| Crystal | Space group | Case | Functional | Remark | Vacuum work function [eV] |
|---|---|---|---|---|---|
| Hf2NbCN2 | I4mm | (100) surface, 9.5 Å film | HSEsol | - | 3.3 |
| SrAu2AgGe (strontium gold silver germanide) | - | (010) thin film, ~9 Å thick ({100} of the parent tetragonal lattice), outermost Ge replaced by Pb | HSE06 | - | 3.4 |
| Zr-Al compound Zr4Al | I4/m | (001) facet, film thickness 4.2 Å | r2SCAN+rVV10 | - | 3.4 |
| Pt2PdTe6 | P-31m | (10-10) surface, 12.1 Å film | HSE06 | - | 4.9 |
| TiAl3N4 (titanium aluminum nitride) | I4/mmm | (100) facet, film thickness 4.1 Å | HSE06 | doubtful | 2.1 |
| Ru-Pt-Pd compound RuPt4Pd | P4/mmm | (110) facet, film thickness 3.9 Å | PBEsol | - | 5.7 |
| Sc-Pd-In compound ScPdIn2 | - | (001) thin film, ca. 11 Å thick, in the ordered crystal's own setting, outermost In sites occupied by Mg | r2SCAN | - | 3.4 |
| Ni-Sn compound NiSn2 | Pnma | (100) facet, film thickness 10.1 Å | OFR2 | - | 4.3 |
| Hf-Zn-Ga compound Hf2Zn2Ga | Cmmm | (110) facet, film thickness 12.0 Å | PBEsol | - | 3.8 |
| Ti-Ru compound TiRu | - | (110) thin film, ~9 Å thick, outermost Ti replaced by Al | r2SCAN+rVV10 | - | 4.7 |
| Pd2PtTe3Se3 | R3 | free-standing 2D crystal, 3L | LDA | doubtful | 4.6 |
| Sb2Te5 | - | neutral antisite antimony on the tellurium sublattice (SbTe) (4-fold site) in a sheet, supercell of 35 atoms | PBEsol | - | 5.0 |
| Pd3Te4 | R-3m | (10-11) surface, 3.5 Å film | LDA | doubtful | 5.2 |
| ordered W0.5Mo0.5 | P4/nmm | (100) facet, film thickness 11.1 Å | optB86b-vdW | - | 4.8 |
| Ag-Cu-In compound Ag4CuIn | P4/mmm | (110) facet, film thickness 4.2 Å | r2SCAN+D3(BJ) | - | 4.4 |
| Hf-Ni-Ga compound HfNiGa | P-62m | (10-10) facet, film thickness 17.6 Å | r2SCAN | - | 4.1 |